{"formula": "SrAuSi3", "sg": "I4mm, no. 107", "xc": "r²SCAN", "width of the spectral range with hyperbolic behavior [eV]": 0.06, "C*": 2, "CIE 1976 lightness (L*)": 78, "a* value": -2, "colour coordinate b*": 0.00, "smallest principal value of ħω_p [eV]": 2.56}
{"formula": "Li7Zn5Ge3", "sg": "P3m1, no. 156", "xc": "r²SCAN", "width of the spectral range with hyperbolic behavior [eV]": 0.00, "C*": 2, "CIE 1976 lightness (L*)": 78, "a* value": 2, "colour coordinate b*": 0.00, "smallest principal value of ħω_p [eV]": 2.81}
{"formula": "Chevrel-phase NaMo6Se8", "xc": "r²SCAN", "width of the spectral range with hyperbolic behavior [eV]": 0.00, "C*": 4, "CIE 1976 lightness (L*)": 69, "a* value": -3, "colour coordinate b*": 3, "smallest principal value of ħω_p [eV]": 1.10}
{"formula": "Rb2Au3", "sg": "Immm, no. 71", "xc": "r²SCAN", "width of the spectral range with hyperbolic behavior [eV]": 0.11, "C*": 7, "CIE 1976 lightness (L*)": 70, "a* value": -6, "colour coordinate b*": -2, "smallest principal value of ħω_p [eV]": 2.12}
{"formula": "FrHg2", "sg": "Imma, no. 74", "xc": "r²SCAN", "width of the spectral range with hyperbolic behavior [eV]": 0.00, "C*": 20, "CIE 1976 lightness (L*)": 49, "a* value": 5, "colour coordinate b*": -19, "smallest principal value of ħω_p [eV]": 2.65}
{"formula": "Hf2Al3", "sg": "Fdd2, no. 43", "xc": "r²SCAN", "width of the spectral range with hyperbolic behavior [eV]": 0.00, "C*": 3, "CIE 1976 lightness (L*)": 77, "a* value": 1, "colour coordinate b*": 3, "smallest principal value of ħω_p [eV]": 2.80}
{"formula": "TaNbS6", "sg": "Pm, no. 6", "xc": "r²SCAN", "width of the spectral range with hyperbolic behavior [eV]": 1.33, "C*": 13, "CIE 1976 lightness (L*)": 69, "a* value": 1, "colour coordinate b*": 13, "smallest principal value of ħω_p [eV]": 1.28}
{"formula": "KYNi2Te4", "sg": "P4mm, no. 99", "xc": "r2SCAN+rVV10", "width of the spectral range with hyperbolic behavior [eV]": 0.82, "C*": 13, "CIE 1976 lightness (L*)": 73, "a* value": 10, "colour coordinate b*": 8, "smallest principal value of ħω_p [eV]": 0.68}
{"formula": "HgMo6S8", "sg": "R-3, no. 148", "xc": "r²SCAN", "width of the spectral range with hyperbolic behavior [eV]": 0.00, "C*": 3, "CIE 1976 lightness (L*)": 72, "a* value": 2, "colour coordinate b*": -2, "smallest principal value of ħω_p [eV]": 1.71}
{"formula": "BaSn", "sg": "Pm-3m, no. 221", "xc": "r2SCAN+rVV10", "width of the spectral range with hyperbolic behavior [eV]": 0.00, "C*": 10, "CIE 1976 lightness (L*)": 79, "a* value": 9, "colour coordinate b*": 5, "smallest principal value of ħω_p [eV]": 5.15}
{"formula": "Ca3Mg2Au2Te2", "sg": "R-3m", "xc": "r2SCAN+rVV10", "width of the spectral range with hyperbolic behavior [eV]": 0.15, "C*": 13, "CIE 1976 lightness (L*)": 77, "a* value": -3, "colour coordinate b*": 12, "smallest principal value of ħω_p [eV]": 0.36}
{"formula": "SrMg3Ga", "sg": "P4/nmm", "xc": "r²SCAN", "width of the spectral range with hyperbolic behavior [eV]": 0.00, "C*": 5, "CIE 1976 lightness (L*)": 84, "a* value": 3, "colour coordinate b*": -5, "smallest principal value of ħω_p [eV]": 1.92}
{"formula": "Li4PdPt", "sg": "P6/mmm", "xc": "r²SCAN", "width of the spectral range with hyperbolic behavior [eV]": 0.00, "C*": 2, "CIE 1976 lightness (L*)": 81, "a* value": -1, "colour coordinate b*": -2, "smallest principal value of ħω_p [eV]": 4.14}
{"formula": "Sc2Ni12P7", "sg": "P-6, no. 174", "xc": "r²SCAN", "width of the spectral range with hyperbolic behavior [eV]": 0.00, "C*": 6, "CIE 1976 lightness (L*)": 74, "a* value": -1, "colour coordinate b*": 6, "smallest principal value of ħω_p [eV]": 1.19}
{"formula": "ScRhP", "sg": "Pnma, no. 62", "xc": "r2SCAN+rVV10", "width of the spectral range with hyperbolic behavior [eV]": 0.00, "C*": 4, "CIE 1976 lightness (L*)": 73, "a* value": 4, "colour coordinate b*": -2, "smallest principal value of ħω_p [eV]": 2.08}
{"formula": "AgSn5As3P", "sg": "R3m", "xc": "r²SCAN", "width of the spectral range with hyperbolic behavior [eV]": 0.00, "C*": 3, "CIE 1976 lightness (L*)": 88, "a* value": 0.00, "colour coordinate b*": -3, "smallest principal value of ħω_p [eV]": 4.78}